DFT results

As3In4Te (No. 121), (101) surface, outermost layer Te, subsurface In by r2SCAN+rVV10 -> vacuum work function 4.51 eV
marcasite-type As2Ru, (110) surface, outermost layer As, subsurface As and 2 Ru by r²SCAN -> vacuum work function 4.61 eV
δ-InNi (No. 221), (110) surface, outermost layer InNi, subsurface InNi by r²SCAN -> vacuum work function 4.55 eV
ScHf6N8 (Fm-3m), (100) surface, ending in Hf4N4 over ScHf2N4 by r²SCAN -> vacuum work function 2.14 eV
Ge4InNi2Tm4 (No. 12), (100) surface, outermost layer In, subsurface Ge by r²SCAN -> vacuum work function 4.34 eV
SrZn2 (No. 74), (110) surface, outermost layer Sr, subsurface Zn by r²SCAN -> vacuum work function 2.51 eV
Cu3AsSe3S (Cm), (110) surface, ending in half a plane of Cu over Se and Cu by r²SCAN -> vacuum work function 4.83 eV
GaO4PdZn (No. 12), (001) surface, outermost layer a half layer of Ga, subsurface Zn by r²SCAN -> vacuum work function 5.44 eV
CrCuMnO4 (No. 74), (001) surface, outermost layer 2 O, subsurface 2 Cr by r²SCAN -> vacuum work function 4.70 eV
Au3Ba4Sr (No. 9), (132) surface, outermost layer Ba3Sr0.5Au2 (out of Au3Ba4Sr), subsurface Au3Ba4Sr by r²SCAN -> vacuum work function 2.39 eV
Y3MgAgAu2Ga2 (Amm2), (010) surface, ending in YMgAg over Ga by r²SCAN -> vacuum work function 3.58 eV
Al8Fe4Hf (No. 139), (101) surface, outermost layer Al, subsurface Al and Fe2Al2 by r²SCAN -> vacuum work function 4.21 eV
AlB2-type B2Y, (10-11) surface, outermost layer B, subsurface Y by r²SCAN -> vacuum work function 3.20 eV
AsAuSn (No. 5), (110) surface, outermost layer a half layer of Sn, subsurface Au by r2SCAN+rVV10 -> vacuum work function 4.55 eV
Co6Ge6Hf (No. 191), (0001) surface, outermost layer Ge, subsurface 3 Co by r²SCAN -> vacuum work function 4.96 eV
Cu2CdSnTeSe3 (Cm), (20-1) surface, ending in Cu2TeSe over CdSe2 by r2SCAN+rVV10 -> vacuum work function 5.49 eV
Ge2IrSc3Zn3 (No. 189), (10-10) surface, outermost layer Sc, subsurface Ge by r²SCAN -> vacuum work function 3.53 eV
CGa2Ti6 (No. 225), (110) surface, outermost layer 4 Ti, subsurface Ti2Ga2C by r²SCAN -> vacuum work function 3.55 eV
RuSSb (No. 14), (001) surface, outermost layer Sb, subsurface S by r²SCAN -> vacuum work function 4.74 eV
CaO3V (No. 12), (11-1) surface, outermost layer a half layer of CaO, subsurface O by r²SCAN -> vacuum work function 4.20 eV
Ba6NiPd (P-31c), (0001) surface, ending in 3 Ba over Ni by r²SCAN -> vacuum work function 2.40 eV
B2Ta3 (No. 127), (110) surface, outermost layer a half layer of Ta, subsurface 2 Ta by r²SCAN -> vacuum work function 4.28 eV
AsCaNi (No. 187), (0001) surface, outermost layer NiAs, subsurface Ca by r²SCAN -> vacuum work function 5.28 eV
N5Zr4 (No. 12), (31-2) surface, outermost layer N, subsurface Zr4N3 by r²SCAN -> vacuum work function 2.51 eV